First-principles data

Ba2InGaO5 [No. 74], T/K = 300 by r2SCAN → lattice thermal conductivity 1.8 W/(m·K), k_L (no isotope scattering) 1.8 W/(m·K), lattice thermal conductivity of a polycrystal with 100 nm grains 1.6 W/(m·K), phonon thermal diffusivity D_ph 0.82 mm²/s, isochoric heat capacity Cv 2.22 MJ/(m³ K), heat-capacity-weighted anharmonic phonon linewidth as a percentage of frequency 5.7
TiNb(PO4)3 [No. 161], conduction-band electrons by r2SCAN + spin-orbit coupling (remark: The electrons are so heavy that they may hop rather than move in bands, which the calculation assumes) → maximum PF/τ at 300 K 6.8 ×10¹⁰ W/(m K² s), maximum PF/τ at 600 K 7.6 ×10¹⁰ W/(m K² s), maximum PF/τ at 900 K 7.3 ×10¹⁰ W/(m K² s)
Sc4Ir7Ge6 [No. 229] by r2SCAN → maximum phonon wavenumber 288 cm⁻¹, mean phonon frequency 169 cm⁻¹, Debye temperature θ_D from the average phonon frequency 324 K, largest phonon band gap 0 cm⁻¹, zero-point vibrational energy 31.4 meV per atom, gravimetric heat capacity at constant volume (298 K) 0.203 J/(g K)
Nb2Pd3Se8 [Pbam], at 300 K by r2SCAN → median phonon mean free path for heat conduction 84 nm, median speed of heat-carrying phonons 1.9 km s⁻¹, τ_median of heat-conducting phonons 37 ps
LiYW2O8 [No. 13] by r2SCAN → maximum phonon wavenumber 933 cm⁻¹, ω_LO,max at Γ 933 cm⁻¹, mean phonon frequency 384 cm⁻¹, Debye temperature θ_D from the average phonon frequency 737 K, largest phonon band gap 15 cm⁻¹, zero-point vibrational energy 71.5 meV per atom
luzonite-type InGa3P4, conduction-band electrons by PBEsol on HSE06 bands → ħω_max 47 meV
AlSbO3 [R-3] by r2SCAN and r2SCAN+rVV10 → clamped-ion dielectric permittivity ε(∞) 3.66, ε_0 − ε_∞ 3.48, refr. index 1.91, linear birefringence 0.071, reflectivity below the band gap 0.098, electronic polarizability α_e 7.78 Å³ per formula unit
Cu2HgSiSe4 [No. 121], T/K = 300 by r2SCAN → lattice thermal conductivity 1.4 W/(m·K), k_L (no isotope scattering) 1.4 W/(m·K), lattice thermal conductivity of a polycrystal with 100 nm grains 0.87 W/(m·K), phonon thermal diffusivity D_ph 0.79 mm²/s, isochoric heat capacity Cv 1.73 MJ/(m³ K), heat-capacity-weighted anharmonic phonon linewidth as a percentage of frequency 4.1
CoAuS2 [No. 166], conduction-band electrons by r2SCAN + spin-orbit coupling (remark: The undoped crystal's own electrons and holes change the coefficient by 10 μV/K or more up to 10¹⁹ per cm³ at 600 K and up to 10²⁰ at 900 K, and the second set's often at heavier doping and lower temperature too. Those values hang on the gap, and on giving electrons and holes the same relaxation time. r2SCAN usually makes a gap too narrow. HSE06 gives these bands a gap of 1.19 eV) → thermopower at 600 K for a doping level of 1e+18 cm⁻³ -351 μV/K, thermopower at 600 K for a doping level of 1e+19 cm⁻³ -465 μV/K, thermopower at 600 K for a doping level of 1e+20 cm⁻³ -286 μV/K, thermopower at 600 K for a doping level of 1e+21 cm⁻³ -126 μV/K
Bi2TeS2 [No. 160] by r2SCAN+rVV10 and r2SCAN → Frohlich constant for electrons 0.612, binding energy of the electron polaron 15 meV, electron-polaron mass m_pol 0.29 m0, effective LO phonon energy ħω_LO 24 meV
ZnSiTeO6 [No. 163], T/K = 300 by r2SCAN → κ_lat (a axis) 9.3 W/(m·K), phonon thermal conductivity along b 9.3 W/(m·K), κ_L along c 5.4 W/(m·K)
Mg2Sn2AsP3 [No. 5], free holes by HSE06 + spin-orbit coupling → thermopower at 900 K for a doping level of 1e+18 cm⁻³ 699 μV/K, thermopower at 900 K for a doping level of 1e+19 cm⁻³ 502 μV/K, thermopower at 900 K for a doping level of 1e+20 cm⁻³ 310 μV/K, thermopower at 900 K for a doping level of 1e+21 cm⁻³ 143 μV/K
Be2TeSe [I-42d] by r2SCAN → average on-site IFC (Be) 113 N/m, average on-site IFC (Te) 158 N/m, average on-site IFC (Se) 156 N/m
HfV2F8 [No. 12] by r2SCAN+U → F_vib including zero-point energy at 50 K 52 meV per atom, F_vib including zero-point energy at 100 K 50 meV per atom, F_vib including zero-point energy at 200 K 37 meV per atom, F_vib including zero-point energy at 298 K 17 meV per atom, F_vib including zero-point energy at 600 K -86 meV per atom, F_vib including zero-point energy at 1000 K -279 meV per atom
MoO3 [No. 63], Mo 3d photoelectron line, reference: molybdenum, in space group 229 by r2SCAN → BE relative to the VBM 230.33 eV, binding energy shift ΔE_B 2.43 eV, core-level shift in the initial-state approximation 1.13 eV, screening correction to the initial-state core-level shift 1.30 eV
KNaNdTaO5 [No. 129] by r2SCAN → gravimetric heat capacity at constant volume (298 K) 0.389 J/(g K)